Computed values

Formula & System & Theory & Remark & C 1s binding energy shift with respect to C bound to 3 H and one N in gas-phase TDMASn [eV] & Initial-state contribution to the C 1s core-level shift relative to C bonded to 3 H and N in gas-phase Sn(NMe2)4 [eV] & Final-state (screening) part of the C 1s shift (relative to C bonded to 3 H and N in gaseous Sn(NMe2)4) [eV] \\
\hline
hydroxylated α-cristobalite SiO$_2$(101) (single silanols, 4.9 OH/nm²) & C atom (in C6H18N3O3Sn; bonded to 3 H and N; one of 5 alike) of the adsorbed product of the step O-Sn(NMe2)3* + O3 → O-Sn(NMe2)2(NMeCH2-OOOH)* (earlier: Sn(NMe2)4 binds at O-H and loses NMe2 as HNMe2), 0.61 nm⁻² coverage & r2SCAN ΔSCF on r2SCAN+rVV10 geometries & not checked against measurements; the product may have lower forms & 0.40 & 1.10 & -0.70 \\